Simulation summary

formula  space group  case  functional  volume [A^3/atom]
carbon bisulfide  Cmce, #64  biaxially strained by -0.8% in the (001) plane  PET-OMat-S+D3(BJ) (machine-learned potential)  25.6
CuSiS2Se  C2/m, #12  -  rev-vdW-DF2  20.6